With DFT-PBE, we obtain for S-site P (6-fold site) in a sheet of GeBi<sub>2</sub>S<sub>2</sub>Te<sub>2</sub> (1 in 8) (remark: doubtful: it includes the strain energy of another functional's geometry) an energy of substitution of 1.2 eV.
With rev-vdW-DF2, we obtain for C-site N (site 3 of 4) in trigonal Si<sub>2</sub>CGe (P3m1) (1 in 12) (remark: doubtful: it includes the strain energy of another functional's geometry) an energy of substitution of -0.7 eV.
With DFT-PBE, we obtain for N-site Si in hexagonal Hf<sub>2</sub>N<sub>2</sub>S (P6<sub>3</sub>/mmc) (1 in 12) (remark: doubtful) an energy of substitution of 6.8 eV.
Calculations on Hf substituting for Ti in TiWAl6 (P4/mmm) (1 in 4) with MACE-MPA-0 (machine-learned potential) yield an energy of substitution of 0.2 eV.